DFT results

Compound; System; Theory; Remark; q_Bader(TS) summed over the atoms from the gas [e]; Overall Bader (AIM) charge on the atoms of gas-phase origin with the products adsorbed on the surface [e]
β-Si3N4(0001) surface with 6.0 NH2 groups and 6.0 NH groups per nm²; "etch step (*N)2(*NH)SiF + HF(g) → (*N)2SiF2···*NH2 (HF adding across the Si-N back bond (to *NH); biaxially strained by -4%), in-plane cell area of 1.38 nm²"; r²SCAN+rVV10; charges from the smooth valence density; -0.24; -0.37
hydroxylated α-cristobalite SiO2(101) (4.9 OH/nm², single silanols); "etch step (*O)3GeF + HCl(g) → (*O)2GeClF + *OH (HCl breaking the Ge-O back bond; Ge in place of the reacting Si atom), in-plane cell area of 1.63 nm²"; r²SCAN+rVV10; charges from the smooth valence density; -0.01; 0.19